DFT results

At the ωB97X-D3(BJ) level, gaseous Y(iPr-fmd)2⁺ (singlet, cation of: bis(N,N'-diisopropylformamidinato)yttrium) shows a shortest centre–ligand Y–N bond distance of 2.238 Å, a longest centre–ligand distance r_max(Y–N) of 2.243 Å, a smallest N–Y–N bond angle of 62 ° and a maximum bond angle θ(N-Y-N) of 139 °.